DFT results

KNbMoO6 (Cm) / r²SCAN / enthalpy of formation -2.5 eV atom⁻¹
Na3VSe4 (I-43m) / PBE / enthalpy of formation -0.9 eV atom⁻¹
Mg3ZnBeSe5 (P1) / r2SCANh / enthalpy of formation -1.3 eV atom⁻¹
YOsCl (P4/nmm) / PBE / enthalpy of formation -0.9 eV atom⁻¹
Heusler Ru2TaAl (Fm-3m) / r²SCAN / enthalpy of formation -0.8 eV atom⁻¹
Mg2(H2PO2)3(OH) (C2) / PBE / enthalpy of formation -1.4 eV atom⁻¹
L21 Ru2TiSi / r2SCAN+rVV10 / enthalpy of formation -1.0 eV atom⁻¹
SrScF5 (C2/c) / r²SCAN / enthalpy of formation -4.2 eV atom⁻¹